DFT results

- zinc substituted for titanium at the (011) twin boundary in C54-structured TiSi2, 1 solute atom per 1.13 nm², axes chosen with a < b < c: RPBE (remark: not checked against measurements) ΔE_seg for the lowest-energy segregation site, bulk TiSi2 substitutional reference (negative = attractive) -0.59 eV
- As substituting for Si at the coincidence interface of C54 TiSi2(001) with Si-terminated 3C-SiC(111), one solute atom per 0.59 nm², matched at 3:7 surface cells, rotated by 10.7°, SiC strained by 1.6% and 1%, with a the shortest axis and c the longest: RPBE (remark: not checked against measurements; an idealized interface, with no sites tried inside the SiC) ΔE_seg for the lowest-energy segregation site, bulk TiSi2 substitutional reference (negative = attractive) -0.08 eV